r²SCAN gives Sr on Al's site in wurtzite AlN (P63mc) (net spin 3 μB at charge +2 and 2 μB at charge +1, in a metastable form at charge +1) (remark: the spin is unsure; one charge would lose its carrier to a band; such values missed their lab check) a structural relaxation energy of the q = +2 state from the atomic positions of the q = +1 state of 0.44 eV, an electron–phonon coupling strength (Huang–Rhys factor) in charge state +2, from the geometry of charge state +1 of 9.7, a 1D effective phonon energy ħΩ, charge +2, +2/+1 CCD of 31 meV, a structural relaxation energy of the q = +1 state from the atomic positions of the q = +2 state of 0.40 eV, an electron–phonon coupling strength (Huang–Rhys factor) in charge state +1, from the geometry of charge state +2 of 8.1 and a 1D effective phonon energy ħΩ, charge +1, +2/+1 CCD of 32 meV.
HSE06 on r2SCAN geometries predicts that an O atom (bonded to 1 In and 2 Ga; 3.98 Å from the defect) at interstitial H (charge -1; as H on metal; nearest metals Zn at 1.7 Å, In at 1.8 Å, Ga at 2.8 Å, Ga at 2.9 Å and Ga at 3.4 Å) in In-Ga-Zn oxide (amorphous, 1:4:1 metal atomic ratio) (remark: such values missed their lab check; a learned potential made the glass; usually not the lowest form at this charge) has a C_Q(¹⁷O) of 6.08 MHz.
HSE06 gives Be on B's site next to a vacancy of N in h-BN (P63/mmc) (at the measured lattice, charge +1, spin 1/2, about Cs symmetry, nucleus: N with 3 B at 1.38 to 1.48 Å, 1.38 Å from the atom with the most spin, mean of 2 alike, the lower in isotropic coupling's size of 2 such) (remark: this charge is never the stable one) a ¹⁴N HFC principal value A_ii (lowest in magnitude) of 2.29 MHz, a nitrogen-14 hyperfine interaction tensor eigenvalue with the middle absolute value of 3.47 MHz, a principal ¹⁴N hyperfine coupling constant of largest magnitude of 7.84 MHz and a core-polarization correction to the ¹⁴N Fermi-contact hyperfine coupling of -0.71 MHz.
ωB97X-D3(BJ) predicts that the formation of RhHClF(PF3) from RhCl(PF3) and HF by gas-phase oxidative addition has a q_Hirshfeld(Rh) in the first reactant of 0.35 e, a length of the reacting F–H bond in the second reactant of 0.93 Å, a Mayer bond order of the reacting F-H bond in the second reactant of 0.97 and a F Hirshfeld charge (reactant 2) of -0.22 e.
LAK ΔSCF on r2SCAN geometries gives a Zn atom (neighbours O at 1.87, 1.92, 2.02 and 2.08 Å; nearest metal Zn at 2.69 Å; 2.59 Å from the defect) at interstitial H (charge +1; as a hydroxyl; nearest metals Zn at 2.3 Å, Zn at 2.4 Å, Zn at 2.4 Å, Zn at 2.6 Å and Ga at 3.6 Å) in a-Ga-Zn-O (cation ratio Ga:Zn = 1:1) (remark: not checked against measurements; a learned potential made the glass; without the cell's charged background, about 0.2 eV higher per unit of positive charge) an E_B(Zn 2p) − ⟨E_B(Zn 2p, defect-free film)⟩ of 0.00 eV.
RPBE ΔSCF on r2SCAN+rVV10 geometries gives a Nb atom (in Cl3Nb; bonded to 3 Cl, and to 4 Si and 3 Co of the surface) of reacted NbCl5 (split into Cl3Nb (on Co and Si) and 2 × Cl (on Si)) on pristine CoSi2(111) terminated by a complete Si–Co–Si triple layer (coverage 0.91 per nm²) (remark: its lab check passed, but had no case like this; its calibration, in a metal, may not carry over; other products may be lower; less sure for a transition metal in a compound) an E_B(Nb 3d5/2) (E_F = 0, calibrated to one experimental line) of 203.68 eV.
DD-r2SCAN gives K on the Ga site in β-gallium oxide (#12) (on the Ga site with 6 O neighbours at a mean 2.00 Å, net spin 1 μB at charge +1 and 0 μB at charge 0) (remark: the same atoms are lower as another defect; such values missed their lab check) a vertical transition energy for radiative electron capture, initial charge state +1 of 2.31 eV and an E_abs for electron photoemission to the conduction band from q = 0 (vertical) of 4.94 eV.
harmonic transition-state theory on optB88-vdW//rev-vdW-DF2 gives the reaction O2* → 2 O* on Ir(111) precovered with 7.8 CO per nm² (1.03 nm² cell) (remark: the same calculation in rev-vdW-DF2 missed its lab check on clean surfaces' barriers) a base-10 logarithm of the forward reaction rate constant in s⁻¹ at 200 °C of 11.7, a base-10 logarithm of the forward reaction rate constant in s⁻¹ at 300 °C of 11.9, a base-10 logarithm of the forward reaction rate constant in s⁻¹ at 400 °C of 12.1 and a log10 of the backward rate constant in site⁻¹ s⁻¹ at 300 °C and unit coverages of -6.7.
r²SCAN gives a Ga atom (bonded to 4 O; 3.92 Å from the defect) at an O vacancy holding one H (charge +1; as H on metal; the missing O was bonded to 3 In and 1 Zn; nearest metals In at 2.2 Å, In at 2.3 Å, Zn at 2.5 Å, In at 2.6 Å and Ga at 3.3 Å) in In-Ga-Zn oxide (amorphous, 4:1:1 metal atomic ratio) (remark: not checked against measurements; a learned potential made the glass; without the cell's charged background, about 0.2 eV higher per unit of positive charge; with the core hole its sign may differ) an initial-state contribution to the Ga 1s binding energy shift from the average over Ga atoms in the defect-free film of -0.04 eV and a defect-induced initial-state shift in the Ga 1s binding energy of the same atom of 0.06 eV.
r2SCAN-D4/SMD//B3LYP-D4 gives the aqueous oxidation of the Si-H bond of SiF3-H by peracetic acid with HF (3 further explicit waters, etchant at 1 mol/L, its parts already together, an alternative to the lowest path found, multistep oxidation) (remark: this method missed its lab check) a ΔG‡(25 °C, largest rise from reactants or any earlier minimum) of 26.5 kJ mol⁻¹.
rev-vdW-DF2 predicts that the elementary step SiCl4* → SiCl3* + Cl* on the Ni/Si-terminated NiSi(111) surface precovered by 1.9 Me-amd nm⁻² (1.54 nm² cell, Me-amd: N,N'-dimethylacetamidinate) (remark: this method missed its lab check on clean surfaces' barriers; the search may have missed a lower arrangement of the layer; the saddle is mainly another motion than the bond's breaking; the clean surface's cell may differ in width) has an E_TS(covered) − E_TS(clean), both relative to the gas phase of -0.03 eV.
HISS gives Fe on the Ga site adjacent to the N vacancy in gallium nitride (net spin 5 μB at charge +3 and 4 μB at charge +2, in a metastable form at charge +3) (remark: such values missed their lab check) a structural relaxation energy of the q = +3 state from the atomic positions of the q = +2 state of 0.48 eV, an electron–phonon coupling strength (Huang–Rhys factor) in charge state +3, from the geometry of charge state +2 of 9.0, a 1D effective phonon energy ħΩ, charge +3, +3/+2 CCD of 45 meV, a structural relaxation energy of the q = +2 state from the atomic positions of the q = +3 state of 0.48 eV, an electron–phonon coupling strength (Huang–Rhys factor) in charge state +2, from the geometry of charge state +3 of 9.2 and a 1D effective phonon energy ħΩ, charge +2, +3/+2 CCD of 45 meV.
r2SCAN+rVV10 gives a loss peak (mostly the antisymmetric Si-O stretch of O bonded to two Si) in the infrared difference spectrum (after less before, reacting groups only, field normal to the surface, 20 cm-1 line width) of the step O-SiMe3* + [AlMe2(OiPr)]2 → O-Al2Me3(OiPr)2* + SiMe4 (earlier: SiMe3(NMe2) binds at O-H and loses NMe2 as HNMe2) on α-cristobalite SiO2(101) with 4.9 single silanols per nm² (1.6 nm² cell) (remark: not checked against measurements; the product may have lower forms) a per-cell reduction in infrared intensity I_IR, from peak height as a single-line equivalent of 350 km/mol.
RPBE ΔSCF on r2SCAN+rVV10 geometries predicts that an N atom (bonded to C and W, and to Cu of the surface) of intact adsorbed W(NtBu)2(NMe2)2 on adsorbate-free Cu(111) (coverage 0.67 per nm²) (remark: not checked against measurements) has a core-level N 1s binding-energy shift (relative to N bonded to C and W in gaseous W(NtBu)2(NMe2)2, after adding the adsorbate-free surface's work function) of 0.23 eV.
rev-vdW-DF2 gives the reaction SiH3N(CH3)2* → SiH2N(CH3)2* + H* on Si-terminated Mo3Si(110) precovered with 17.7 Mo per nm² (1.35 nm² cell) (remark: the saddle is mainly another motion than the bond's breaking) a Si–H distance in the transition state, breaking bond of 1.57 Å, a ν‡ (magnitude of the imaginary frequency, fixed slab) of 504 1/cm, a transition-state net Bader charge of the adsorbate of -0.83 e and a ZPE(TS) − ZPE(reactant state) of -0.05 eV.
G0W0@ωB97X-D3(BJ)//ωB97X-D3(BJ) gives gaseous GaMe(OMe) (name: methoxo(methyl)gallium) (remark: not checked against measurements) an ionization energy of occupied level 7, counted from the highest, degenerate levels grouped of 14.8 eV, an ionization energy of occupied level 8, counted from the highest, degenerate levels grouped of 15.1 eV, an ionization energy of occupied level 9, counted from the highest, degenerate levels grouped of 15.8 eV, an ionization energy of occupied level 10, counted from the highest, degenerate levels grouped of 21.6 eV, an ionization energy of occupied level 11, counted from the highest, degenerate levels grouped of 22.3 eV and an ionization energy of occupied level 12, counted from the highest, degenerate levels grouped of 26.0 eV.